First-principles data

Q: What does transition-state theory on optB88-vdW//r2SCAN+rVV10 give for tris(methylcyclopentadienyl)yttrium adsorbed on a full inhibitor layer of aniline (bound by aniline + OH* → C6H6N* + H2O; 4.2 per nm²) on non-crystalline HfO2 with 6.7 surface OH groups per square nanometer (1.19 nm² supercell) (remark: not checked against measurements; one patch of a glass that a learned potential made; with estimated vibrations)?
A: The Arrhenius Ea for molecular desorption at 250 °C is 0.99 eV, the common logarithm of k_des in s⁻¹ for the molecularly adsorbed species leaving intact at 150 °C is 6.4, the common logarithm of k_des in s⁻¹ for the molecularly adsorbed species leaving intact at 250 °C is 8.7 and the common logarithm of k_des in s⁻¹ for the molecularly adsorbed species leaving intact at 350 °C is 10.2.

Task: estimate the transition-state theory on ωB97M-V//r2SCAN+rVV10 result for the reaction O-H* + Hf(MeCp)2Me(OMe) → O-Hf(MeCp)2Me* + MeOH (Hf(MeCp)2Me(OMe) = methoxo(methyl)bis(methylcyclopentadienyl)hafnium) on dried non-crystalline SiO2 featuring exposed, strained Si sites and free OH groups at an areal density of 1.4 nm⁻² (cell footprint 1.45 nm², gas pressure set to 10 Pa) (remark: r2SCAN+rVV10 missed its lab check on sticking probabilities; one patch of a glass that a learned potential made; the slab has a lower form; with estimated vibrations).
Answer: log k (base 10, k in s⁻¹) for the surface reaction from the adsorbed state at 250 °C -2.7

Q: What does transition-state theory on rev-vdW-DF2//r2SCAN+rVV10 give for the reaction HfCp2Me2 → HfC11H13* + CH3* (HfCp2Me2 = bis(cyclopentadienyl)dimethylhafnium) at a full inhibitor layer of pyridine (bound by pyridine → C5H4N* + ½ H2; 4.7 per nm²) on pristine Cu(111) (cell footprint 1.48 nm², gas pressure set to 10 Pa) (remark: not checked against measurements; a structure isn't fully relaxed; a surface atom is drawn up, over an unknown barrier; from a constrained structure, not a true saddle; the final products' energy is unknown; the inhibitors move aside, over an unknown barrier; with estimated vibrations)?
A: The log10(net TOF / s⁻¹) at 150 °C, without competing reactions is -55.1, the log10(net TOF / s⁻¹) at 250 °C, without competing reactions is -44.9 and the log10(net TOF / s⁻¹) at 350 °C, without competing reactions is -38.0.

Task: estimate the r2SCAN+rVV10 result for the reaction CCTBA → C12H9Co2O6* + H* (by C-H scission; CCTBA = dicobalt hexacarbonyl tert-butylacetylene) at a full inhibitor layer of aniline (bound by aniline → C6H6N* + ½ H2; 1.9 per nm²) on pristine Ru(0001) (1.57 nm² supercell) (remark: other bonds change too; the inhibitors move aside, over an unknown barrier).
Answer: C–H distance of the forming or breaking bond in the activated complex 1.42 Å, H–Ru distance of the forming or breaking bond in the activated complex 1.65 Å and C–Ru distance of the forming or breaking bond in the activated complex 2.17 Å

Q: What does transition-state theory on rev-vdW-DF2//r2SCAN+rVV10 give for the reaction MoO2Cl2 → MoO2Cl* + Cl* at a full inhibitor layer of octylphosphonic acid (bound by OctPO3H2 → PC8H18O3* + ½ H2; 5.0 per nm²) on bare TiN(100) (1.78 nm² cell, gas at 10 Pa) (remark: not checked against measurements; a higher saddle may lie on the way; no saddle was found; the product can fall back, so it assumes a further step that takes 1 s; the products lie above the transition state; with estimated vibrations)?
A: The log10(net TOF / s⁻¹) at 250 °C, without competing reactions is -20.2, the log10(net TOF / s⁻¹) at 400 °C, without competing reactions is -18.9 and the log10(net TOF / s⁻¹) at 550 °C, without competing reactions is -18.0.

Q: What does transition-state theory on r2SCAN+rVV10 give for bis(cyclopentadienyl)dihydridomolybdenum adsorbed on a full inhibitor layer of acetic acid (bound by AcOH + NH2* → C2H3O2* + NH3; 4.3 per nm²) on non-crystalline Si3N4 with 4.3 surface NH2 and 4.3 surface NH per square nanometer (1.16 nm² supercell) (remark: not checked against measurements; one patch of a glass that a learned potential made; the slab has a lower form; with estimated vibrations)?
A: The Arrhenius Ea for molecular desorption at 250 °C is 0.72 eV, the log10 of the pre-exponential factor for molecular desorption in s⁻¹ at 250 °C is 17.0, the common logarithm of k_des in s⁻¹ for the molecularly adsorbed species leaving intact at 150 °C is 8.4, the common logarithm of k_des in s⁻¹ for the molecularly adsorbed species leaving intact at 250 °C is 10.1 and the common logarithm of k_des in s⁻¹ for the molecularly adsorbed species leaving intact at 350 °C is 11.2.

Q: What does transition-state theory on rev-vdW-DF2//r2SCAN+rVV10 give for the reaction [C7H17NO2Si]H* + Hf(NMe2)4 → [C7H17NO2Si]Hf(NMe2)3* + HNMe2 (Hf(NMe2)4 = tetrakis(dimethylamido)hafnium) at a full inhibitor layer of (3-aminopropyl)triethoxysilane (bound by APTES → SiC7H18NO2* + C2H5O*; 1.3 per nm²) on pristine W(110) (cell footprint 1.48 nm², gas pressure set to 10 Pa) (remark: not checked against measurements; its electronic state is in doubt; the reference layer relaxed to a lower form; with estimated vibrations)?
A: The log10(net TOF / s⁻¹) at 150 °C, without competing reactions is -8.6, the log10(net TOF / s⁻¹) at 250 °C, without competing reactions is -8.3 and the log10(net TOF / s⁻¹) at 350 °C, without competing reactions is -8.0.

Task: estimate the transition-state theory on HSE06-D3(BJ)//r2SCAN+rVV10 result for (cyclopentadienyl)indium adsorbed on a full inhibitor layer of aniline (bound by aniline + OH* → C6H6N* + H2O; 4.5 per nm²), less one molecule per cell, on amorphous Al2O3 with 7.2 OH per nm² (1.11 nm² cell, gas at 10 Pa) (remark: not checked against measurements; one patch of a glass that a learned potential made; the slab has a lower form; with estimated vibrations).
Answer: common logarithm of the fraction of sites occupied by the intact molecule at equilibrium at 250 °C, disregarding reactions -8.3

Task: estimate the HSE06-D3(BJ)//r2SCAN+rVV10 result for the reaction Mo(NtBu)2(NMe2)* + H2 → MoH(NtBu)(NHtBu)(NMe2)* on amorphous MoO3 with 4.1 OH per nm² (a model of molybdenum's native oxide), carrying the product of O-H* + Mo(NtBu)2(NMe2)2 → O-Mo(NtBu)2(NMe2)* + HNMe2 (1.46 nm² supercell) (remark: not checked against measurements; one patch of a glass that a learned potential made).
Answer: reaction energy to the adsorbed products, relative to the separated reactants -0.46 eV

Task: estimate the transition-state theory on rev-vdW-DF2//r2SCAN+rVV10 result for MoO2Cl2 adsorbed on a full inhibitor layer of tris(dimethylamino)(methyl)silane (bound by SiMe(NMe2)3 → SiC5H15N2* + C2H6N*; 1.3 per nm²), less one molecule per cell, on pristine Mo(110) (1.54 nm² supercell) (remark: not checked against measurements; with estimated vibrations).
Answer: Arrhenius Ea for molecular desorption at 400 °C 4.75 eV, common logarithm of k_des in s⁻¹ for the molecularly adsorbed species leaving intact at 250 °C -27.6, common logarithm of k_des in s⁻¹ for the molecularly adsorbed species leaving intact at 400 °C -17.4 and common logarithm of k_des in s⁻¹ for the molecularly adsorbed species leaving intact at 550 °C -10.9

Task: estimate the r2SCAN+rVV10 result for the reaction [C6H6N]* + HfCl4 → Cl* + [C6H6N]HfCl3 at a full inhibitor layer of aniline (bound by aniline + OH* → C6H6N* + H2O; 3.3 per nm²), less one molecule per cell, on hydroxyl-covered hexagonal La2O3(0001) (OH coverage 10.0 nm⁻²) (1.20 nm² supercell) (remark: not checked against measurements; in the adsorbed product the ligand only bridges to the surface; the slab has a lower form; the surface has many forms, and lower ones may exist).
Answer: reaction energy to the adsorbed products, relative to the separated reactants -1.60 eV